Calculated properties

formula, space group, system, theory, remark, result
interstitial Ag in amorphous As2Se3, -, "for q = -1, averaged over cells with only the lowest-energy site of each counted", r²SCAN, a learned potential made the glass; the guest binds to a flaw of the glass in some cells, QTAIM charge of Ag 0.32 e; total magnetic moment 0 μB
substitutional Ag on the Ti site in amorphous TiSi, -, avg. over sites, r²SCAN, a learned potential made the glass, QTAIM charge of Ag -0.39 e; atomic volume of Ag from Bader analysis 18.1 Å^3; local moment on the Ag atom 0.0 μB; nearest-neighbor distance of Ag 2.55 Å
monoclinic zirconia, P21/c, "zirconium-site silver (AgZr), charge -1, atom: Ag with 4 O at 1.96 to 2.04 Å, part of the defect", r²SCAN, -, ground-state partial charge on silver from Bader analysis 1.20 e
"single Ag atom on a free-standing 1H-MoS2 sheet one layer thick, with one S vacancy on its upper face, stretched 2% biaxially", -, "initial adsorption site, atom arriving from below", r²SCAN+rVV10, -, "QTAIM charge of Ag 0.55 e; Hirshfeld spin population of Ag, N↑ − N↓ 0.00 μB; total magnetic moment 1 μB; nearest-neighbour Ag–S distance 2.60 Å"